First-principles data

Formula; Space group; Method; Result
Sr6MnN5; P63/mcm; r2SCAN; "mean Bader charge (Sr) 1.40 e; mean Bader charge (Mn) 0.80 e; mean Bader charge (N) -1.84 e"
CaScCu2Ge2; P-3m1; r2SCAN; computed band gap 0.0 eV